WIrO6 (P4/mmm), +1.2% uniaxial strain along [001]
functional: GGA-PBEsol
V/N: 13.6 Å³/atom

LiMoPO₅ (Pnma)
functional: LDA
magnetic moment: 0.20 Bohr magnetons per atom